r²SCAN+D3(BJ) gives a neutral Al vacancy in AlSCl in P21/m (48-atom cell, from the pure elements) a defect formation enthalpy ΔHf of 6.1 eV.
r²SCAN+D4 predicts that the neutral Vac_{Cu} defect (4-fold site) in cubic Cu5ZnO8 in F-43m (28-atom cell, μi = μi(pure element)) (remark: doubtful: it includes the strain energy of another functional's geometry) has a defect formation enthalpy ΔHf of 3.3 eV.
MACE-MPA-0 (machine-learned potential) predicts that the neutral Vac_{La} defect in orthorhombic LiLaGe2 in Pnma (32-atom cell, μi = μi(pure element)) has a defect formation enthalpy ΔHf of 3.4 eV.
HSE06+D3(BJ) predicts that a neutral H interstitial in Mg2Ga2S5 in P-3m1 (36-atom cell, from the pure elements) (remark: doubtful: it includes the strain energy of another functional's geometry) has a defect formation enthalpy ΔHf of 2.0 eV.
HSE06 predicts that the neutral Vac_{W} defect in orthorhombic Ti3W in Cmcm (32-atom supercell, W-rich conditions) (remark: doubtful: it includes the strain energy of another functional's geometry) has a defect formation enthalpy ΔHf of 0.9 eV.
LDA predicts that the neutral Hf_{Sc} defect in orthorhombic LuScHfO5 in Cmc2_1 (32-atom cell, μi = μi(pure element)) (remark: doubtful: it includes the strain energy of another functional's geometry) has a defect formation enthalpy ΔHf of 1.9 eV.
PBEsol gives the neutral Vac_{Ga} defect in tetragonal YAu2GaAl in P4/nmm (30-atom cell, μi = μi(pure element)) a defect formation enthalpy ΔHf of 1.5 eV.
LDA gives the neutral Vac_{Sc} defect (next to 4 In and 8 Sc) in tetragonal Sc6InGa in P4/mmm (32-atom cell, μi = μi(pure element)) (remark: doubtful: it includes the strain energy of another functional's geometry) a defect formation enthalpy ΔHf of 1.8 eV.